First-principles data

| Compound | Space group | Method | GH [GPa] | Hill-averaged Young's modulus [GPa] | Highest Γ-point phonon frequency of the simulation cell [1/cm] | Enthalpy of mixing ΔH_mix from the P63 end members Bi3CuSiSe7 and Bi3CuGeSe7 [meV/atom] | νH | Longitudinal sound speed in the polycrystalline material [km s⁻¹] |
|---|---|---|---|---|---|---|---|---|
| Bi6Cu2SiGeSe14 | P3 | MACE-MPA-0 (machine-learned potential) | 10.76 | 27.67 | 399.0 | -0.088 | 0.285 | 2.351 |